First-principles data

We ran PBEsol ΔSCF on r2SCAN+rVV10 geometries on a C atom (bonded to 3 H and Al; C-Al 1.98 Å) of intact adsorbed AlMe3 on bare m-HfO₂(001) surface (coverage 0.95 per nm²) (remark: its lab check passed, but had no case like this; the surface is metastable, as it has a lower form; at best metastable, as a reacted form is lower) and found that its C 1s binding energy (referenced to the vacuum level of the adsorbate-free surface, calibrated to one measured line) is 288.60 eV.